DFT results

According to r²SCAN, the (021) surface of NbNi3 (Pmmn) (no spin) has a specific surface energy of 2.6 J/m2.
At the r²SCAN+rVV10 level, the (11-1) surface of Cu2ZnSnTe2Se2 (C2) shows a specific surface energy of 0.5 J/m2.
At the r²SCAN level, the cubic La₄Te₃(1 0 0) surface (I-43d) shows a specific surface energy of 0.8 J/m2.
At the r²SCAN level, the orthorhombic LiSc₄Ge₄(0 2 1) surface (Pnma) shows a specific surface energy of 1.3 J/m2.